Q: What does vdW-DF2 give for SrCaPd2P2 (Pmm2)?
A: The density of states within about 0.4 eV of the Fermi level is 0.512 states/eV per atom.

Task: estimate the MS1 result for an As substitutional on Mo (AsMo) (site 1 of 2) in trigonal MoN (No. 159) (1 in every 24 substituted).
Answer: density of states within about 0.4 eV of the Fermi level 0.387 states/eV per atom

Task: estimate the PBEsol result for Ni7RhAl8 (Fd-3m) (far pair).
Answer: density of states within about 0.4 eV of the Fermi level 0.444 states/eV per atom and interaction energy of the pair (negative for attraction) 0.033 eV

Q: What does HSE06 give for a neutral In-on-La antisite in La2Pt3Zn4In (P-4m2) (30-atom cell)?
A: The density of states within about 0.4 eV of the Fermi level is 0.415 states/eV per atom.